DFT results

Fe_Si in zinc-blende GeSi (ordered structure, charge state -2, 4 unpaired electrons) was studied in r2SCAN, where its interatomic separation r(Fe-Ge) for the 4 Ge atoms closest to Fe equals 2.37 angstrom and its k_stretch(Fe–Ge) for the 4 nearest Ge atoms equals 7.3 eV/Å².